Computed values

| Compound | Space group | Functional | Result |
|---|---|---|---|
| ZrPd₁₂Al₃ | #123 | r2SCAN meta-GGA | average QTAIM atomic volume of Zr 12.2 Å^3; average QTAIM atomic volume of Pd 16.9 Å^3; average QTAIM atomic volume of Al 7.6 Å^3 |
| C₄H₁₂N₂O₁₀Se₂V₂ | #14 | r2SCAN+rVV10 | average QTAIM atomic volume of N 10.1 Å^3; average QTAIM atomic volume of H 4.6 Å^3; average QTAIM atomic volume of V 6.6 Å^3; average QTAIM atomic volume of C 7.8 Å^3; average QTAIM atomic volume of O 14.5 Å^3; average QTAIM atomic volume of Se 13.6 Å^3 |
| BaNi2(AsO4)2 | R-3 | r2SCAN+U | average QTAIM atomic volume of Ba 24.9 Å^3; average QTAIM atomic volume of Ni 8.4 Å^3; average QTAIM atomic volume of As 7.7 Å^3; average QTAIM atomic volume of O 13.9 Å^3 |
| SrRh2SnAs | P4/nmm | r2SCAN meta-GGA | average QTAIM atomic volume of Sr 17.7 Å^3; average QTAIM atomic volume of Rh 21.1 Å^3; average QTAIM atomic volume of Sn 20.9 Å^3; average QTAIM atomic volume of As 19.6 Å^3 |
| Sb3Te | Cmcm | r2SCAN+rVV10 | average QTAIM atomic volume of Sb 30.2 Å^3; average QTAIM atomic volume of Te 31.9 Å^3 |
| ordered Hf₀.₂₅Zr₀.₇₅W₂ | #160 | r2SCAN meta-GGA | average QTAIM atomic volume of Hf 14.5 Å^3; average QTAIM atomic volume of Zr 14.2 Å^3; average QTAIM atomic volume of W 20.5 Å^3 |
| NaTlCaO3 | P21/m | r2SCAN meta-GGA | average QTAIM atomic volume of Na 8.3 Å^3; average QTAIM atomic volume of Tl 16.3 Å^3; average QTAIM atomic volume of Ca 11.5 Å^3; average QTAIM atomic volume of O 15.3 Å^3 |
| CuUO4 | P21/c | r2SCAN+U | average QTAIM atomic volume of Cu 10.2 Å^3; average QTAIM atomic volume of U 14.4 Å^3; average QTAIM atomic volume of O 13.5 Å^3 |
| Ca₃PdSn₃Bi₂ | #189 | r2SCAN+rVV10 | average QTAIM atomic volume of Ca 15.4 Å^3; average QTAIM atomic volume of Pd 23.6 Å^3; average QTAIM atomic volume of Sn 30.7 Å^3; average QTAIM atomic volume of Bi 42.4 Å^3 |
| WFe₄Ni | #216 | r2SCAN meta-GGA | average QTAIM atomic volume of W 15.8 Å^3; average QTAIM atomic volume of Fe 10.9 Å^3; average QTAIM atomic volume of Ni 12.2 Å^3 |
| RbCeIn₂Cl₆ | #146 | r2SCAN+U | average QTAIM atomic volume of Rb 28.1 Å^3; average QTAIM atomic volume of Ce 20.6 Å^3; average QTAIM atomic volume of In 34.0 Å^3; average QTAIM atomic volume of Cl 36.6 Å^3 |
| Mg₄GeSe₆ | #9 | r2SCAN+rVV10 | average QTAIM atomic volume of Mg 7.0 Å^3; average QTAIM atomic volume of Ge 14.3 Å^3; average QTAIM atomic volume of Se 39.0 Å^3 |
| C₁₅H₁₉ClN₂OS | #2 | r2SCAN+rVV10 | average QTAIM atomic volume of C 8.9 Å^3; average QTAIM atomic volume of H 6.3 Å^3; average QTAIM atomic volume of O 18.8 Å^3; average QTAIM atomic volume of N 11.7 Å^3; average QTAIM atomic volume of S 30.4 Å^3; average QTAIM atomic volume of Cl 31.9 Å^3 |
| CsCaUI₆ | #163 | r2SCAN+U | average QTAIM atomic volume of Cs 42.4 Å^3; average QTAIM atomic volume of Ca 14.8 Å^3; average QTAIM atomic volume of U 24.5 Å^3; average QTAIM atomic volume of I 57.1 Å^3 |
| Ca2Ni3Rh | R-3m | r2SCAN meta-GGA | average QTAIM atomic volume of Ca 12.4 Å^3; average QTAIM atomic volume of Ni 16.0 Å^3; average QTAIM atomic volume of Rh 20.9 Å^3 |
| BaCu8P4 | I4/m | r2SCAN meta-GGA | average QTAIM atomic volume of Ba 25.8 Å^3; average QTAIM atomic volume of Cu 12.0 Å^3; average QTAIM atomic volume of P 18.9 Å^3 |
| C₄H₅N₃O₄S | #14 | r2SCAN+rVV10 | average QTAIM atomic volume of C 6.2 Å^3; average QTAIM atomic volume of H 2.6 Å^3; average QTAIM atomic volume of O 16.2 Å^3; average QTAIM atomic volume of N 14.3 Å^3; average QTAIM atomic volume of S 21.8 Å^3 |
| ReO₂Cl₃ | #58 | r2SCAN+rVV10 | average QTAIM atomic volume of Re 10.8 Å^3; average QTAIM atomic volume of O 15.0 Å^3; average QTAIM atomic volume of Cl 27.4 Å^3 |
| C₂₆H₃₀N₈NiS₄ | #2 | r2SCAN+rVV10 | average QTAIM atomic volume of Ni 14.1 Å^3; average QTAIM atomic volume of C 9.8 Å^3; average QTAIM atomic volume of N 16.4 Å^3; average QTAIM atomic volume of H 6.2 Å^3; average QTAIM atomic volume of S 26.2 Å^3 |
| CuScSnS₄ | #74 | r2SCAN meta-GGA | average QTAIM atomic volume of Cu 14.5 Å^3; average QTAIM atomic volume of Sc 10.0 Å^3; average QTAIM atomic volume of Sn 14.8 Å^3; average QTAIM atomic volume of S 25.9 Å^3 |
| NiPdF2 | R-3m | r2SCAN+U+rVV10 | average QTAIM atomic volume of Ni 8.2 Å^3; average QTAIM atomic volume of Pd 23.9 Å^3; average QTAIM atomic volume of F 11.9 Å^3 |
| ordered Ba₀.₂₅Sr₀.₇₅Cu₂B₂O₆ | #16 | r2SCAN+U | average QTAIM atomic volume of Ba 23.3 Å^3; average QTAIM atomic volume of Sr 16.9 Å^3; average QTAIM atomic volume of Cu 12.6 Å^3; average QTAIM atomic volume of B 1.7 Å^3; average QTAIM atomic volume of O 15.2 Å^3 |
| LiCrP2O7 | P21 | r2SCAN+U | average QTAIM atomic volume of Li 3.5 Å^3; average QTAIM atomic volume of Cr 7.7 Å^3; average QTAIM atomic volume of P 2.8 Å^3; average QTAIM atomic volume of O 15.5 Å^3 |
| Ti₅VZn₄ | #123 | r2SCAN meta-GGA | average QTAIM atomic volume of Ti 12.3 Å^3; average QTAIM atomic volume of V 18.2 Å^3; average QTAIM atomic volume of Zn 18.6 Å^3 |
| K₃MgV₂F₉ | #164 | r2SCAN+U | average QTAIM atomic volume of K 17.9 Å^3; average QTAIM atomic volume of Mg 4.4 Å^3; average QTAIM atomic volume of V 9.9 Å^3; average QTAIM atomic volume of F 14.0 Å^3 |
| Sc2ZrCo9 | R-3m | r2SCAN meta-GGA | average QTAIM atomic volume of Sc 10.5 Å^3; average QTAIM atomic volume of Zr 14.1 Å^3; average QTAIM atomic volume of Co 13.7 Å^3 |
| TiNbAs | Pmmn | r2SCAN meta-GGA | average QTAIM atomic volume of Ti 11.7 Å^3; average QTAIM atomic volume of Nb 15.7 Å^3; average QTAIM atomic volume of As 22.9 Å^3 |
| TlMoO₂(PO₄) | #70 | r2SCAN meta-GGA | average QTAIM atomic volume of Tl 30.2 Å^3; average QTAIM atomic volume of Mo 9.1 Å^3; average QTAIM atomic volume of P 2.8 Å^3; average QTAIM atomic volume of O 15.0 Å^3 |
| AgMn(SeO₄)₂ | #12 | r2SCAN meta-GGA | average QTAIM atomic volume of Ag 19.0 Å^3; average QTAIM atomic volume of Mn 7.8 Å^3; average QTAIM atomic volume of Se 8.4 Å^3; average QTAIM atomic volume of O 14.6 Å^3 |
| RbAg₂SbS₄ | #154 | r2SCAN+rVV10 | average QTAIM atomic volume of Rb 26.4 Å^3; average QTAIM atomic volume of Ag 23.4 Å^3; average QTAIM atomic volume of Sb 19.2 Å^3; average QTAIM atomic volume of S 29.0 Å^3 |
| BaPdCuIn | #160 | r2SCAN meta-GGA | average QTAIM atomic volume of Ba 30.5 Å^3; average QTAIM atomic volume of Pd 26.1 Å^3; average QTAIM atomic volume of Cu 20.3 Å^3; average QTAIM atomic volume of In 26.2 Å^3 |
| CsSb2F7 | C2/c | r2SCAN meta-GGA | average QTAIM atomic volume of Cs 34.3 Å^3; average QTAIM atomic volume of Sb 20.8 Å^3; average QTAIM atomic volume of F 16.0 Å^3 |